Simulation summary

- HfMgSc in P4/nmm, no. 129: r²SCAN-L volume 22.6 Å³ per atom
- AlAsInP in P3m1, no. 156, under 3 GPa: GFN1-xTB (tight binding) volume 22.8 Å³ per atom